HSE06 gives the (10-10) surface of Ag5Al (P-62m) (4.3 Å film) (remark: doubtful) a WF of 4.14 eV.